DFT results

formula; case; method; remark; electronic reaction energy [eV]; reaction free energy with each gas at 1 bar (200 °C) [eV]; reaction free energy with each gas at 1 bar (300 °C) [eV]; reaction free energy with each gas at 1 bar (400 °C) [eV]
reaction 6 Al(CH3CH(CH2)CH3)3(g) + Ru(tmm)(CO)3(g) → RuAl6(s) + 7 CH3CH(CH3)CH3(g) + 12 CH3C(CH2)CH3(g) + 3 CO(g) + H2(g); tmm: trimethylenemethane; rev-vdW-DF2; this method missed its lab check, putting depositions too far uphill; 1.72; -10.71; -13.10; -15.46
reaction Ti(N(CH3)2)4(g) + 7/2 [AlH(CH3)2]2(g) → TiAl2(s) + 4 Al(N(CH3)2)(CH3)2(g) + AlH2(CH3)(g) + 5 CH4(g); -; optB88-vdW//rev-vdW-DF2; this method missed its lab check, putting depositions too far uphill; -0.73; -3.76; -4.43; -5.07
reaction of gaseous Mo(PF₃)₆ with 2 SiH₂I₂(g) to give solid MoSi₂, 6 PF₃(g) and 4 HI(g); -; optB88-vdW//rev-vdW-DF2; this method missed its lab check, putting depositions too far uphill; 4.51; -1.07; -2.11; -3.13
the reaction Rh(hfac)(CO)2(g) + 1/2 SiH4(g) → Rh(s) + 1/2 SiH3OC(CF3)(CHC(CF3)(O))(g) + 1/2 Hhfac(g) + 2 CO(g); Hhfac: hexafluoroacetylacetone (enol), hfac: hexafluoroacetylacetonate; optB88-vdW//rev-vdW-DF2; this method missed its lab check, putting depositions too far uphill; 1.07; -0.11; -0.34; -0.57
the reaction 1/2 CoSi(s) + SiH2I2(g) → 1/2 CoSi2(s) + 1/2 SiI4(g) + H2(g); -; RPBE//rev-vdW-DF2; not checked against measurements; -0.01; -0.19; -0.22; -0.25
reaction Mo(s) + MoBr4(g) → 2 MoBr2(s); -; rev-vdW-DF2; this method missed its lab check, putting depositions too far uphill; -2.62; -1.41; -1.17; -0.94
reaction Cu(hfac)(vtms)(g) + 3 Al(C2H5)3(g) → CuAl2(s) + Al(C2H5)2(hfac)(g) + vtms(g) + 7 C2H4(g) + 7/2 H2(g); hfac: hexafluoroacetylacetonate, vtms: vinyltrimethylsilane, SiC5H12; RPBE//rev-vdW-DF2; this method missed its lab check, putting depositions too far uphill; 3.17; -3.02; -4.10; -5.17
reaction MoCp(CO)2(NO)(g) + 5/2 CH3OH(g) → Mo(s) + CpH(g) + 9/2 HCHO(g) + NO(g); -; r2SCAN+rVV10//rev-vdW-DF2; this method missed its lab check, putting depositions too far uphill; 6.33; 3.79; 3.36; 2.93
the reaction 2 Ni(CH2CHCH2)2(g) + SiH3CH3(g) → Ni2Si(s) + 7/2 CH3CHCH2(g) + 1/2 CH2CCH2(g) + CH3(g); -; optB88-vdW//rev-vdW-DF2; this method missed its lab check, putting depositions too far uphill; -1.82; -3.40; -3.75; -4.09
reaction 2 RuCp2(g) + 6 SiH3Cl(g) → Ru2Si3(s) + 3 SiCl2(g) + 10 C2H2(g) + 9 H2(g); -; RPBE//rev-vdW-DF2; this method missed its lab check, putting depositions too far uphill; 20.23; 8.95; 6.87; 4.76
the reaction Ru(CH2CHCHCH2)(PhEt)(g) + 5 H2(g) → Ru(s) + PhEt(g) + 4 CH4(g); PhEt: ethylbenzene; RPBE//rev-vdW-DF2; this method missed its lab check, putting depositions too far uphill; -6.14; -5.21; -5.17; -5.10
the reaction 1/6 AlH3(N(CH3)3)(g) + IrCl(CO)3(g) → Ir(s) + 1/6 AlCl3(g) + 1/6 N(CH3)3(g) + 3 CO(g) + 1/2 HCl(g); -; RPBE//rev-vdW-DF2; this method missed its lab check, putting depositions too far uphill; 1.52; -0.36; -0.71; -1.06
reaction Co(acac)2(g) + H2(g) → Co(s) + 2 CH3CCH(g) + C2H4(g) + 2 CO(g) + 2 H2O(g); acac: acetylacetonate; rev-vdW-DF2; this method missed its lab check, putting depositions too far uphill; 6.14; 1.76; 0.91; 0.08
reaction Ni(Me-amd)2(g) + 2 Al(C2H5)3(g) → Ni(s) + 2 Al(Me-amd)(C2H5)2(g) + C2H4(g) + C2H6(g); Me-amd: N,N'-dimethylacetamidinate; optB88-vdW//rev-vdW-DF2; this method missed its lab check, putting depositions too far uphill; -3.95; -4.49; -4.60; -4.71
reaction Co(acac)2(g) + Al(C2H5)3(g) → CoAl(s) + 6 C2H4(g) + 4 CO(g) + 5/2 H2(g); acac: acetylacetonate; rev-vdW-DF2; this method missed its lab check, putting depositions too far uphill; 8.13; -0.27; -1.78; -3.29
reaction 8/3 RuAl(s) + RuO4(g) → 4/3 Al2O3(s) + 11/3 Ru(s); -; RPBE//rev-vdW-DF2; this method missed its lab check, putting depositions too far uphill; -11.59; -10.28; -10.02; -9.76
reaction PtF6(g) + 5/2 SiH4(g) → PtSi(s) + 3/2 SiF4(g) + 5 H2(g); -; r2SCAN+rVV10//rev-vdW-DF2; this method missed its lab check, putting depositions too far uphill; -18.63; -20.15; -20.44; -20.75
reaction TiBr4(g) + 10/3 SiH3CH3(g) → TiSi2(s) + 4/3 SiBr3CH3(g) + 4 H2(g) + 2 CH4(g); -; RPBE//rev-vdW-DF2; this method missed its lab check, putting depositions too far uphill; -0.37; -1.64; -1.90; -2.16
reaction 6 Al(C2H5)3(g) + 1/2 [ScBr3]2(g) → Al3Sc(s) + 3 Al(C2H5)2Br(g) + 6 C2H4(g) + 6 C2H6(g); -; optB88-vdW//rev-vdW-DF2; this method missed its lab check, putting depositions too far uphill; 1.12; -4.02; -5.03; -6.01
the reaction WBr5(g) + 9 SiH3Cl(g) → WSi2(s) + 5/2 SiBr2(g) + 9/2 SiCl2(g) + 27/2 H2(g); -; r2SCAN+rVV10//rev-vdW-DF2; this method missed its lab check, putting depositions too far uphill; 7.28; 0.39; -0.88; -2.17
reaction 3 Rh(acac)(CO)2(g) + 4 SiH3CH3(g) → Rh3Si4(s) + 3 CH3CCH(g) + 3 CH2CO(g) + 9 CO(g) + 12 H2(g) + CH3(g); acac: acetylacetonate; RPBE//rev-vdW-DF2; this method missed its lab check, putting depositions too far uphill; 16.27; 0.05; -2.80; -5.66
reaction RhCp(CO)2(g) + 17/14 Al(CH3)3(g) + 1/2 H2(g) → RhAl(s) + 3/14 Al(CH3)2Cp(g) + CpH(g) + 2 CO(g) + 15/7 CH4(g); -; optB88-vdW//rev-vdW-DF2; this method missed its lab check, putting depositions too far uphill; -1.63; -2.97; -3.24; -3.51
reaction Ru(tmm)(CO)3(g) + 4 SiHCl3(g) → RuSi(s) + 3 SiCl4(g) + 2 C2H2(g) + 3 CO(g) + 3 H2(g); tmm: trimethylenemethane; optB88-vdW//rev-vdW-DF2; this method missed its lab check, putting depositions too far uphill; 5.88; 1.52; 0.73; -0.05
net deposition reaction Ni(CH₂CHCH₂)₂ (g) + 2 SiH₃N(CH₃)₂ (g) -> NiSi₂ (s) + 2 CH₃CHCH₂ (g) + 2 CH₃NCH₂ (g) + 3 H₂ (g); -; RPBE//rev-vdW-DF2; this method missed its lab check, putting depositions too far uphill; -0.26; -3.07; -3.59; -4.12